Calculated properties

Formula & Space group & Theory & Position of the strongest infrared absorption band [cm^-1] & Maximum IR mode intensity [km/mol] & Total infrared intensity [km/mol] & Highest polar LO phonon frequency [cm^-1] \\
\hline
SrV2O6 (strontium metavanadate) & Pnma & DFT (r2SCAN) & 444 & 2354 & 8732 & 1058 \\
K2CoO2 & P21/c & r2SCAN+U and HSE06 & 691 & 447 & 1507 & 752 \\
Ag2CrS2F & P-3m1 & r2SCAN and PBEsol+U & 288 & 1177 & 1832 & 342 \\
MnCl2·2H2O & C2/m & r2SCAN+U+rVV10 and HSE06 & 3600 & 2962 & 6528 & 3663 \\
TlNdSe2 & R-3m & r2SCAN+rVV10 and r2SCAN & 123 & 731 & 1067 & 195 \\
Zr2Pt2GaSb & I-42d & DFT (r2SCAN) & 195 & 301 & 983 & 239 \\
ThTa2O7 & C2/m & DFT (r2SCAN) & 209 & 3462 & 14138 & 828 \\
HgBeTe2 & Pmc21 & r2SCAN+rVV10 and r2SCAN & 377 & 309 & 1071 & 479 \\
C8H8Br2CoN2S2 & C2/c & r2SCAN+rVV10 and HSE06 & 3346 & 1991 & 9422 & 3479 \\
EuVO4 & I41/amd & r2SCAN and HSE06 & 781 & 2819 & 6895 & 1005 \\
BiSeI (bismuth selenide iodide) & Pnma & r2SCAN+rVV10 and r2SCAN & 47 & 247 & 595 & 194 \\
CoC4O4·4H2O & C2/c & r2SCAN+U+rVV10 and HSE06 & 3478 & 3521 & 20824 & 3695 \\
TlFeBr4 & Pnna & r2SCAN+U+rVV10 and HSE06 & 277 & 180 & 616 & 310 \\
In4AsP3 & P-43m & r2SCAN+rVV10 and r2SCAN & 301 & 2417 & 2874 & 333 \\
Li4(BH4)(NH2)3 & I213 & DFT (r2SCAN) & 387 & 1036 & 4906 & 3496 \\
Cu2TeS3 & Cc & DFT (r2SCAN) & 210 & 227 & 1069 & 339 \\